First-principles data

AM05 gives the B$_{\mathrm{C}}$ defect (site 4 of 4) in monoclinic ordered Ta$_{0.875}$Nb$_{0.125}$C (space group P2/m, #10) (substitution level 1/16) (remark: doubtful: it includes the strain energy of another functional's geometry) a ΔE$_{sub}$ of -0.01 eV.